α-cristobalite SiO2(101) surface with 4.9 single silanol groups per nm², band of the C-H stretch of CH2 bonded to C and N (the lower in wavenumber of 2 such; one mode per cell) at the reacting site after the step O-H* + SiMe3(NEt2) → O-SiMe2(NEt2)* + CH4, 1.6 nm² cell by r2SCAN+rVV10 (remark: such values missed their lab check in r2SCAN+rVV10; the product may have lower forms) => harmonic frequency 2976 cm⁻¹, 0→1 transition wavenumber (Morse oscillator estimate) 2840 cm⁻¹, ω_harm (D in place of H) 2173 cm⁻¹
hydroxylated (-111)-oriented monoclinic HfO2 surface with 2.3 × 10¹⁴ terminal and 2.3 × 10¹⁴ bridging OH per cm², band of the O-H stretch of OH bonded to Hf (one mode per cell) at the reacting site before the step O-H* + GaEt3 → O-GaEt2* + C2H6, 1.3 nm² cell by rev-vdW-DF2 (remark: such values missed their lab check in r2SCAN+rVV10) => harmonic frequency 3684 cm⁻¹
bare Ir(111), gain peak (mostly the bend of CH bonded to two C and Ru) in the infrared difference spectrum (after less before, reacting groups only, field normal to the surface, 20 cm-1 line width) of the step Ru(EtCp)2 → C14H17Ru* + H* (Ru(EtCp)2 dissociates at a C-H bond of an ethyl's CH3), 1.0 nm² cell by r2SCAN+rVV10 (remark: such values missed their lab check in r2SCAN+rVV10; the product may have lower forms) => harmonic frequency 1248 cm⁻¹
H-saturated Si(100)-2×1 (two H per dimer, one on each Si), gain peak (mostly the Si-H stretch of SiH bonded to three Si) in the infrared difference spectrum (after less before, reacting groups only, field normal to the surface, 20 cm-1 line width) of the step Si-H* + Hf(OMe)4 → Si-Hf(OMe)3* + MeOH, 1.2 nm² cell by r2SCAN+rVV10 (remark: the product may have lower forms) => harmonic frequency 2134 cm⁻¹
bare Mo(110), band of the umbrella of CH3 bonded to three Mo (mixed with the antisymmetric deformation of CH3 bonded to three Mo; one mode per cell) at the reacting site before the step Me* → CH2* + H* (earlier: Me is adsorbed alone), 1.1 nm² cell by PBEsol (remark: such values missed their lab check in r2SCAN+rVV10) => harmonic frequency 1183 cm⁻¹
amorphous Si3N4 with 4.3 NH2 and 4.3 NH per nm², band of the rock of CH3 bonded to Si (mixed with the antisymmetric Si-N stretch of N bonded to three Si; skeletal bend at Si bonded to three C and N; the 2nd highest in wavenumber of 4 such; one mode per cell) at the reacting site after the step N-H* + SiMe3(NMe2) → N-SiMe3* + HNMe2, 1.2 nm² cell by rev-vdW-DF2 (remark: such values missed their lab check in r2SCAN+rVV10; one small patch, and a learned potential made the glass; the product may have lower forms) => harmonic frequency 773 cm⁻¹
clean Ru(0001) surface, band of the C-H stretch of CH2 bonded to C and three Ru (the lower in wavenumber of 2 such; one mode per cell) at the reacting site after the step ZnEt* → Zn* + Et* (earlier: ZnEt2 dissociates at its bond to Et), 1.0 nm² cell by PBEsol (remark: such values missed their lab check in r2SCAN+rVV10; the product may have lower forms) => harmonic frequency 2185 cm⁻¹
amorphous InGaZnO4 surface with 6.9 OH groups per nm², band of the Al-O stretch of OH bonded to Al and In (one mode per cell) at the reacting site before the step O-H* + O-AlCl2* → (O)2AlCl* + HCl (earlier: AlCl3 monomer binds at O-H and loses Cl as HCl), 1.2 nm² cell by PBEsol (remark: such values missed their lab check in r2SCAN+rVV10; one small patch, and a learned potential made the glass; other bonds also changed, which the equation doesn't show) => harmonic frequency 693 cm⁻¹